DFT-r2SCAN run on InTe in Fm-3m, at 0.5 GPa finished: density of states within about 0.2 eV of the Fermi energy = 0.473 states/eV per atom, mean magnitude of the group velocity on the Fermi surface = 9.611 10⁵ m/s
DFT-PBE run on GaNbGe2 in P63mc finished: density = 6.486 g/cm3, average nearest-neighbor distance = 2.601 Å, a = 4.137 Å, cell length c = 10.63 Å, average distance from the Nb site to its 7 nearest neighbors = 2.738 Å
HSE06@PBE run on ordered In0.25Ga0.75Se0.625S0.375 in P3m1, no. 156, under biaxial strain of -0.75% in the (0001) plane finished: calculated E_gap = 1.60 eV
PET-OMat-S (machine-learned potential) run on Co2AgPd in P2/m, no. 10, +1% strain applied along the [001] axis finished: strain energy per atom = 0.663 meV per atom, uniaxial stress (tension positive) = 1.539 GPa
DFT-PBE run on ordered Al0.5Ga0.5N in P3m1, no. 156, -0.5% strain applied along the [1-100] axis finished: average volume per atom = 11.2 Å³ per atom
DFT-PBEsol run on Co2NiSi6 in P-3m1, no. 164 finished: a = 3.773 Å, cell length c = 9.190 Å, density = 5.058 g/cm3, average nearest-neighbor distance = 2.283 Å, shortest Ni–neighbor distance in the first coordination shell = 2.317 Å, distance from Ni to its farthest first-shell neighbor = 2.360 Å
GW (G₀W₀@PBE) run on tetragonal BaO2 in I4/mmm finished: calculated E_gap = 3.90 eV
rev-vdW-DF2 run on BiRuO3 in P4mm, no. 99 finished: density = 9.268 g/cm3, average nearest-neighbor distance = 2.073 Å, a = 4.063 Å, cell length c = 3.885 Å, average distance from the Ru site to its 5 nearest neighbors = 2.010 Å